a learned potential run on chalcopyrite-type zinc germanium phosphide, pair: Ge Zn finished: lowest two-atom swap energy from a machine-learned potential (MLIP-relaxed cells, no DFT relaxation) = 1.29 eV, E(lowest other ordering) − E(crystal) from an ML potential (ML-relaxed cells without DFT relaxation, smallest cells only unless clearly negative in another) = 32 meV atom⁻¹
a learned potential run on Zr2TiC3 (P-3m1), pair: Ti Zr finished: lowest two-atom swap energy from a machine-learned potential (MLIP-relaxed cells, no DFT relaxation) = 0.22 eV, E(lowest other ordering) − E(crystal) from an ML potential (ML-relaxed cells without DFT relaxation, smallest cells only unless clearly negative in another) = 15 meV atom⁻¹